Calculated properties

| formula | space group | case | theory | remark | result |
|---|---|---|---|---|---|
| rhombohedral LaAlO3 | - | - | DFT (r2SCAN) | - | largest principal value of the lattice thermal conductivity tensor at 300 K calculated with the r²SCAN functional 11.26 W/m-K |
| Sr7Sn(BO3)6 | R-3, rhombohedral | - | DFT (r2SCAN) | - | largest principal value of the lattice thermal conductivity tensor at 300 K calculated with the r²SCAN functional 1.29 W/m-K |
| zirconium tin oxide (ZrSn2O6) | P-31m, trigonal | - | DFT (r2SCAN) | - | largest principal value of the lattice thermal conductivity tensor at 300 K calculated with the r²SCAN functional 17.68 W/m-K |
| TiNb3O6 | R-3 | - | DFT (r2SCAN) | - | largest principal value of the lattice thermal conductivity tensor at 300 K calculated with the r²SCAN functional 13.00 W/m-K |
| FeTaO4 | P2/c | temperature: 300 | DFT (r2SCAN) | without scattering by spins | largest principal value of the lattice thermal conductivity tensor at 300 K calculated with the r²SCAN functional 9.52 W/m-K; direction-averaged phonon thermal conductivity of the isotopically pure crystal at 300 K from the Boltzmann transport equation with r2SCAN 7.89 W/m-K; phononic thermal conductivity κ_ph parallel to the crystallographic a axis at 300 K from the BTE at the r2SCAN level 8.66 W/m-K; phonon thermal conductivity along b at 300 K from r²SCAN Boltzmann transport calculations 5.53 W/m-K; c-axis phonon thermal conductivity κ_ph at T = 300 K (Boltzmann transport equation, r²SCAN meta-GGA) 9.46 W/m-K |
| Sr-åkermanite (Sr2MgSi2O7) | P-421m, tetragonal | - | DFT (r2SCAN) | - | largest principal value of the lattice thermal conductivity tensor at 300 K calculated with the r²SCAN functional 3.17 W/m-K |
| BiSc3(BO3)4 | R3, rhombohedral | temperature: 300 | DFT (r2SCAN) | - | largest principal value of the lattice thermal conductivity tensor at 300 K calculated with the r²SCAN functional 3.59 W/m-K; direction-averaged phonon thermal conductivity of the isotopically pure crystal at 300 K from the Boltzmann transport equation with r2SCAN 3.45 W/m-K; four-phonon scattering fraction for heat-carrying modes at 300 K from the Boltzmann transport equation with r2SCAN 12.7 %; phonon mean-free-path at a normalised accumulated thermal conductivity of 0.5 at 300 K (Peierls–Boltzmann equation, r²SCAN) 7.8 nm; phononic thermal conductivity κ_ph parallel to the crystallographic a axis at 300 K from the BTE at the r2SCAN level 3.33 W/m-K; phonon thermal conductivity along b at 300 K from r²SCAN Boltzmann transport calculations 3.33 W/m-K |
| Mg2Ge3O8 | C2/m, monoclinic | - | DFT (r2SCAN) | - | largest principal value of the lattice thermal conductivity tensor at 300 K calculated with the r²SCAN functional 24.60 W/m-K |